Task: estimate the HSE06 + Boltzmann transport with a constant mean free path result for Hf2PdH2 (I4/mmm) (r2SCAN-relaxed structure) (remark: the same calculation in r2SCAN missed its lab check; a component's sign depends on the scattering that is assumed).
Answer: ordinary weak-field Hall coefficient at 295 K (negative if electron-like) (field along a) -1.43 ×10⁻¹⁰ m³/C, ordinary weak-field Hall coefficient at 295 K (negative if electron-like) (field along c) 0.656 ×10⁻¹⁰ m³/C and ordinary weak-field Hall coefficient at 295 K (negative if electron-like) (averaged over directions) -0.734 ×10⁻¹⁰ m³/C

Task: estimate the LDA result for polar o-ZrO2 with 6.25% of the cations replaced by Ge ((001) film, -2% epitaxial strain, one Zr30Ge2O64 SQS supercell) (remark: not checked against measurements).
Answer: mean static permittivity (at fixed strain) 24.2, static permittivity normal to the film (at fixed strain) 28.6, mean optical permittivity 5.46, static permittivity along the long axis a (at fixed strain) 19.4, static permittivity along b (at fixed strain) 24.8 and static permittivity along the polar axis c (at fixed strain) 28.6

Task: estimate the RPBE result for hydrogen at the coincidence-lattice interface between Ru(0001) and the Ta-terminated (0001) face of WC-type TaN (solute coverage 1 atom per 1.01 nm², 16:13 coincidence cell, 13.9° rotation, TaN strained 2.2% and 2.2%) (remark: the same calculation in r2SCAN missed its lab check; an idealized interface, with no sites tried inside the TaN; the conductor would break within itself first).
Answer: Rice-Wang change in the work of separation per solute atom (negative if embrittling) (solute on the TaN fracture surface) -1.20 eV

Q: What does scalar-relativistic ωB97M-V give for an isolated pair of neutral Be and Y atoms (lowest electronic state found, relative to the separate atoms) (remark: not checked against measurements)?
A: The interaction energy (2.4 Å apart) is 0.138 eV.

Q: What does HSE06 on r2SCAN+rVV10 geometries give for rocksalt Al0.75Sc0.25N co-doped with 4.17% Be on the cation sublattice and 4.17% O on the anion sublattice (stress-free, Al34Sc12Be2N46O2 SQS supercell, one configuration) (remark: the same calculation in r2SCAN+rVV10 missed its lab check)?
A: The energy relative to the wurtzite phase is 177.6 meV per formula unit.

Q: What does r2SCAN+rVV10 give for Ru_Pt point defect in suspended monolayer 1T-PtSe2 (remark: a lower bound, as the guest's own compounds aren't counted; not checked against measurements)?
A: The formation energy when neutral (Pt-rich, with Ru from hcp Ru) is 1.22 eV and the formation energy when neutral (Se-rich, with Ru from hcp Ru) is 0.16 eV.

Q: What does ωB97M-V without VV10//ωB97X-D3(BJ) give for gaseous HfCl3(NC4H8) (name: trichloro(pyrrolidino)hafnium)?
A: The dipole moment is 3.58 D.

Task: estimate the detailed balance with unit sticking on optB88-vdW//rev-vdW-DF2 result for Ru(C6H6)(chd) adsorbed on Ru(10-15) (chd: 1,3-cyclohexadiene) (remark: the same calculation in rev-vdW-DF2 missed its lab check on binding energies; some starts fell apart, so it may be short-lived).
Answer: log10 of the desorption rate constant in s⁻¹ (200 °C) -22.8, log10 of the desorption rate constant in s⁻¹ (300 °C) -15.6 and log10 of the desorption rate constant in s⁻¹ (400 °C) -10.6

Q: What does ωB97X-D3(BJ) give for gaseous SiCpCl3⁻ (doublet, anion of: trichloro(cyclopentadienyl)silane)?
A: The smallest Cl-Si-Cp angle is 81 degrees and the largest Cl-Si-Cp angle is 112 degrees.

Q: What does r2SCAN give for a Ga atom (bonded to 4 O; 3.88 Å from the defect) at an O vacancy holding two H (charge +2; as one H on metal and a hydroxyl; the missing O was bonded to 1 In and 2 Ga; nearest metals Ga at 1.7 Å, In at 2.2 Å, Ga at 2.5 Å, Zn at 3.0 Å and Ga at 3.5 Å) in InGaZnO4 (amorphous, low density, 5.53 g/cm³) (remark: not checked against measurements; a learned potential made the glass; without the cell's charged background, about 0.2 eV higher per unit of positive charge; with the core hole its sign may differ)?
A: The initial-state Ga 1s binding-energy shift (relative to its element's mean in the defect-free film) is 0.24 eV and the initial-state Ga 1s binding-energy shift (relative to the same atom without the defect) is -0.02 eV.

Task: estimate the HSE06 result for N on O's site next to a vacancy of Zn in wurtzite ZnO (P63mc) (charge +1, spin 1, about C1 symmetry, nucleus: Zn with 3 O at 1.92 to 1.94 Å and 1 N at 2.16 Å, 2.16 Å from the atom with the most spin) (remark: the isotropic part lacks core polarization).
Answer: principal ⁶⁷Zn hyperfine value (smallest in size) 13.0 MHz, principal ⁶⁷Zn hyperfine value (middle in size) 13.5 MHz and principal ⁶⁷Zn hyperfine value (largest in size) 22.5 MHz

Task: estimate the r2SCAN+rVV10 result for one Ta atom on free-standing monolayer 1H-MoS2 with three empty S columns about one ring (where it lands, in a periodic sheet of 75 atoms).
Answer: highest filled level relative to the vacuum (on the atom's side) -5.46 eV and lowest empty level relative to the vacuum (on the atom's side) -5.00 eV

Task: estimate the HSE06 on r2SCAN geometries result for a Zn atom (bonded to 4 O; 3.92 Å from the defect) at an O vacancy (charge +2; the missing O was bonded to 4 In; nearest metals In at 2.4 Å, In at 2.6 Å, In at 2.6 Å, In at 2.7 Å and Ga at 3.8 Å) in a-InGaZnO (In:Ga:Zn = 3:2:1) (remark: such values missed their lab check; a learned potential made the glass).
Answer: quadrupole coupling C_Q of ⁶⁷Zn 17.7 MHz

Q: What does ωB97M-V//ωB97X-D3(BJ) give for dissociative electron attachment to gas-phase InH2F yielding InH2⁻ + F (remark: not checked against measurements)?
A: The thermochemical threshold energy at 0 K is 3.74 eV.

Q: What does optB88-vdW//PBE0-D3(BJ) give for the gas-phase reaction Ir(EtCp)(cod) → IrH(cod) + cyclo[C(CHCH3)CHCHCHCH] (cod: 1,5-cyclooctadiene) (remark: the same calculation in ωB97M-V missed its lab check on main-group barriers; the saddle lies below the separated products)?
A: The activation enthalpy at 298 K (one step) is 288.7 kJ/mol.

Task: estimate the PBE0-D3(BJ)//ωB97X-D3(BJ) result for electron-impact cracking of PtO2 gas to PtO⁺ + O + 2e⁻ (remark: not checked against measurements).
Answer: thermochemical threshold energy at 0 K 14.26 eV

Q: What does transition-state theory on r2SCAN+rVV10 give for (dimethylamino)trimethylsilane adsorbed on bare CoSi2(111) slab with a Si-Co-Si top trilayer (cell footprint 1.10 nm²) (remark: not checked against measurements)?
A: The Arrhenius activation energy of molecular desorption (250 °C) is 0.98 eV, the log10 of the prefactor of molecular desorption in s⁻¹ (250 °C) is 19.1, the log10 of the rate constant of molecular desorption in s⁻¹ (150 °C) is 7.3, the log10 of the rate constant of molecular desorption in s⁻¹ (250 °C) is 9.6, the log10 of the rate constant of molecular desorption in s⁻¹ (350 °C) is 11.1 and the log10 of the rate constant of molecular desorption in s⁻¹ (450 °C) is 12.2.

Q: What does PBEsol ΔSCF on r2SCAN+rVV10 geometries give for a Ga atom (in GaHO; bonded to O, and to 4 O of the surface) of the adsorbed product of the step (O)2GaEt* + H2O → (O)2Ga(OH)* + C2H6 (earlier: GaEt3 binds at O-H and loses Et as C2H6, then the grafted group loses Et as C2H6 to another O-H) on OH-covered β-Ga2O3(010) (terminal hydroxyl density 5.8 nm⁻², bridging hydroxyl density 5.8 nm⁻²) (at a coverage of 0.73/nm²) (remark: not checked against measurements; the product may have lower forms)?
A: The core-level Ga 2p3/2 binding-energy shift (relative to Ga bonded to 3 C in gaseous GaEt3) is -0.46 eV.

Q: What does harmonic transition-state theory on r2SCAN+rVV10//rev-vdW-DF2 give for TaF5(ads) → TaF4(ads) + F(ads) on Si-terminated TaSi2(10-12) (remark: the same calculation in rev-vdW-DF2 missed its lab check on barriers; the barrier may be too low, as DFT didn't follow the whole path)?
A: The log10 of the forward rate constant in s⁻¹ (200 °C) is 7.4, the log10 of the forward rate constant in s⁻¹ (300 °C) is 8.2, the log10 of the forward rate constant in s⁻¹ (400 °C) is 8.7, the log10 of the backward rate constant in s⁻¹ (300 °C, per site at unit coverages) is 5.5 and the log10 of the reaction probability per collision from the gas (300 °C) is -0.5.

Q: What does RPBE give for Cu(100) with Ag in a quarter of its top layer (remark: the added element's arrangement is assumed)?
A: The work function is 4.24 eV.

Task: estimate the r2SCAN+rVV10//rev-vdW-DF2 result for surface-bound N(CH3)2 on the mixed Ru/Si-terminated (110) plane of RuSi with the CsCl crystal structure (0.97 nm² of surface per periodic cell) (remark: not checked against measurements; the surface itself rearranges; a forced packing, past saturation).
Answer: mean formation energy per adsorbate (7.2 per nm², against CH4(g), NH3(g) and H2(g)) 3.01 eV

Q: What does r2SCAN + Landauer transport give for the Σ5 (430)/(100)[001] asymmetric tilt grain boundary in fcc Al (remark: this method missed its lab check)?
A: The specific resistance is 0.414 fΩ m², the mean electron reflection probability (incident from the (430) grain) is 35.4 %, the mean electron reflection probability (incident from the (100) grain) is 38.8 % and the Landauer conductance per area is 0.8946 ×10¹⁵ S/m².

Task: estimate the PW6B95-D3(BJ)//ωB97X-D3(BJ) result for the gas-phase oxidative addition NbCp(CO)3 + H2 → NbH2Cp(CO)3 (remark: the same calculation in ωB97M-V missed its lab check on activation energies).
Answer: transition-state enthalpy at 298 K (relative to the separated reactants, singlet path, step 2 of 2) -53.1 kJ/mol

Q: What does r2SCAN+rVV10 give for AlMe2Cl adsorbed on hydroxylated α-Al2O3(0001), with 5.1 terminal OH and 5.1 bridging OH per nm² (coverage 0.73 per nm², intact)?
A: The net Bader charge on the adsorbate is 0.06 e and the vacuum level shift on adsorption is 0.21 eV.

Q: What does HSE06 (relaxed in HSE06) give for N occupying the oxygen site in a-In2O3 (4-fold O site, pre-defect In–O distances 2.15/2.17/2.20/2.33 Å) (remark: a learned potential made the glass; not checked against measurements, and a related check on crystals missed; the RPA puts such levels lower in energy; one site in one model)?
A: The transition level below conduction band (+1/-1) is 0.60 eV.

Task: estimate the r2SCAN + a Boltzmann size-effect model result for Pd2Be (I4/mmm) ((101)-oriented single crystal, current direction [010], completely diffuse boundary scattering at the surfaces) (remark: not checked against measurements; its bulk resistivity comes from a calculation that missed its lab check).
Answer: square-wire resistivity at 295 K (5 nm wide) 15.0 μΩ cm, square-wire resistivity at 295 K (10 nm wide) 9.10 μΩ cm and square-wire resistivity at 295 K (20 nm wide) 6.02 μΩ cm

Task: estimate the CCSD(T)//ωB97X-D3(BJ) result for the gas-phase dissociation SnH2(OMe) → SnH(OMe) + H (remark: not checked against measurements).
Answer: bond dissociation energy at 0 K 1.45 eV

Q: What does PBEsol + Landauer transport give for C at the Σ75 (3 -4 0)/(2 -11 10) 52.2° asymmetric GB in CsCl-type NiAl (lowest-energy configuration from the search, coverage 4.88 nm⁻²) (remark: the same calculation in r2SCAN missed its lab check on pure metals' clean boundaries; the solute changed the boundary's structure; a lower structure may exist; may not be converged)?
A: The specific resistance added to the clean boundary's is 0.259 fΩ m², the specific resistance is 0.948 fΩ m², the mean electron reflection probability (incident from the (3 -4 0) grain) is 49.3 %, the mean electron reflection probability (incident from the (2 -11 10) grain) is 49.7 % and the Landauer conductance per area is 0.5222 ×10¹⁵ S/m².

Task: estimate the r2SCAN ΔSCF on r2SCAN+rVV10 geometries result for a C atom (bonded to 3 H and N) of intact adsorbed HNEtMe on bare Si(100), with buckled dimers (p(2×2)) (coverage 0.85 per nm²) (remark: not checked against measurements).
Answer: core-level C 1s binding-energy shift (relative to C bonded to 3 H and N in gaseous HNEtMe) 0.11 eV, initial-state part of the C 1s shift (relative to C bonded to 3 H and N in gaseous HNEtMe) 2.10 eV and final-state (screening) part of the C 1s shift (relative to C bonded to 3 H and N in gaseous HNEtMe) -1.99 eV

Q: What does PBEsol give for GaN (wurtzite), Mg content 8.33% and Zr content 8.33% of cation sites (zero stress, single Ga40Mg4Zr4N48 SQS, monodomain state) (remark: the same calculation in r2SCAN+rVV10 missed its lab check)?
A: The piezoelectric constant d33 is 5.8 pm/V, the piezoelectric constant d31 is -2.5 pm/V, the piezoelectric constant d15 is -3.8 pm/V and the piezoelectric constant d33,f of a clamped film (along c) is 4.09 pm/V.

Task: estimate the scalar-relativistic r2SCAN result for an isolated neutral O–Se atom pair (spin-polarized (unrestricted), lowest state found).
Answer: expectation value of S² (0.45 Å apart) 2.01, expectation value of S² (0.5 Å apart) 0.00, expectation value of S² (0.6 Å apart) 0.00, expectation value of S² (0.7 Å apart) 2.01, expectation value of S² (0.8 Å apart) 2.01 and expectation value of S² (0.9 Å apart) 2.01

Task: estimate the r2SCAN result for a Ga atom (bonded to 4 O; 2.92 Å from the defect) at interstitial H (charge -1; as H on metal; nearest metals In at 1.8 Å, In at 2.1 Å, Ga at 2.9 Å, In at 3.6 Å and In at 3.7 Å) in amorphous In-Ga-Zn oxide (In:Ga:Zn = 10:1:1) (remark: such values missed their lab check; a learned potential made the glass; usually not the lowest form at this charge).
Answer: quadrupole coupling C_Q of ⁷¹Ga 21.5 MHz and field-gradient asymmetry η 0.83